Crystal & Functional & DOS within ~0.2 eV of EF [states/eV per atom] & Average band velocity magnitude at EF [10⁵ m/s] & Unscreened plasma energy averaged over polarisation directions [eV] & ⟨ρλ⟩ (orientational average) [10⁻¹⁶ Ω m²] & experiment \\
\hline
fluorite-type CoSi2 & AM05 & 0.340 & 7.557 & 6.471 & 9.258 & plasma energy 5.8 eV (optical) \\